rev-vdW-DF2 gives SiMeCl3 adsorbed on bare NiAl(110) (coverage 1.08 per nm², reacted: split into SiCH3Cl2 (on Ni) and Cl (on Al and Ni), 1 Si-Cl bond opened) (remark: the same calculation in r2SCAN+rVV10 missed its lab check; other products may be lower) a reactive adsorption energy from the gas (negative if exothermic) of -1.31 eV.